First-principles data

With ωB97X-D3(BJ), we obtain for an intermediate of the gas-phase ligand exchange Ru(C2H5)Cp(CO)2 + AlH3 → RuH(C2H5)(CO)2 + AlH2Cp (singlet, with both the old and the new bonds) a Ru-C distance (bond that the reaction breaks) of 2.57 Å, a Ru-C Mayer bond order (bond that the reaction breaks) of 0.49, a Al-H distance (bond that the reaction breaks) of 1.78 Å, a Al-H Mayer bond order (bond that the reaction breaks) of 0.49, a Ru-H distance (bond that the reaction forms) of 1.74 Å and a Ru-H Mayer bond order (bond that the reaction forms) of 0.43.